formula	theory	barrier [eV]	reaction energy [eV]
COF2 leaving HF2Si-OCF3	MP2 (Psi4)	1.320	-0.225
CF2 + H3Si–OCF3 exchange reaction	CCSD(T) at the basis limit	1.598	-0.414
loss of CF2 from F(HO)(H3C)Si–CF3	CCSD(T) at the basis limit	1.344	0.458
loss of CF2 from (H3C)(H3SiO)2Si–CF3	CCSD(T) at the basis limit	1.492	0.528
loss of CF2 from (H3C)3Si–CF3	CCSD(T) at the basis limit	1.706	0.726
process in which HF and CH3OH jointly react with F2(HO)Si-OH	OrbMol (a learned potential, on PBE0 structures)	-0.277	-0.336
the reaction of HF and CH3OH with F2(H3C)Si-OSiF3	OrbMol (a learned potential, on PBE0 structures)	0.340	-0.199
CF2 inserting at F2Si in an F-capped Si2O2 ring	ωB97M-V (PySCF, def2-TZVPD)	0.067	-1.746
CH2CHF leaving F3Si-CH2CHF2	OrbMol (a learned potential, on PBE0 structures)	1.399	-0.428
the reaction of two HF with F3Si-OH	CCSD(T) at the basis limit	0.120	-0.317
loss of HCOF from F3Si–OCHF2	r2SCAN-D4 (PySCF)	1.032	-0.200
loss of CF2 from H2FSi–CF3	ωB97M-V (Psi4, basis: jun-cc-pV(Q+d)Z)	1.193	0.504
loss of C2F4 from H2(H3C)Si–CF2CF3	OrbMol (a learned potential, on PBE0 structures)	2.287	0.251